Compound & Case & Method & Remark & Result \\
\hline
reaction IrCl(CO)3(g) + 3/2 HCHO(g) → Ir(s) + 9/2 CO(g) + H2(g) + HCl(g) & - & RPBE//rev-vdW-DF2 & this method missed its lab check, putting depositions too far uphill & reaction energy from total electronic energies 2.56 eV; Gibbs free energy of reaction at 200 °C and 1 bar partial pressure of each gas -0.37 eV; Gibbs free energy of reaction at 300 °C and 1 bar partial pressure of each gas -0.89 eV; Gibbs free energy of reaction at 400 °C and 1 bar partial pressure of each gas -1.42 eV \\
bare (100) face of TiN & Cl atom (in ClH2Si; bonded to Si, and to Ti of the surface) of reacted SiH2Cl2 (split into ClH2Si (on Ti) and Cl (on Ti)), coverage 0.86 per nm² & PBEsol ΔSCF on r²SCAN+rVV10 geometries & its lab check passed, but had no case like this; other products may be lower & Cl 2p3/2 core-level binding energy relative to EF (calibrated against one experimental peak) 199.49 eV \\